First-principles data

With PBEsol ΔSCF on r2SCAN+rVV10 geometries, we obtain for a surface Ga atom (bonded to 3 O, and to Br of the adsorbate; 1.1 Å below the adsorbate-free surface's top heavy atom) beside reacted HBr (split into Br (on Ga) and H (on O)) on a-InGaZnO4 functionalized with OH at 6.9 groups/nm² (surface coverage 0.86 nm⁻²) (remark: its lab check passed, but had no case like this; one small patch, and a learned potential made the glass; the surface is metastable, as it has a lower form; its calibration, in a metal, may not carry over; other products may be lower) an EB(Ga 2p3/2) (adsorbate-free surface E_vac = 0, calibrated to one experimental line) of 1122.22 eV.